Computed values

L12-ordered NiPd₃ by GGA-PBE (remark: doubtful: it includes the strain energy of another functional's geometry) → mixing enthalpy (reference states: Ni and Pd, both in space group Fm3̄m) 25.37 meV per atom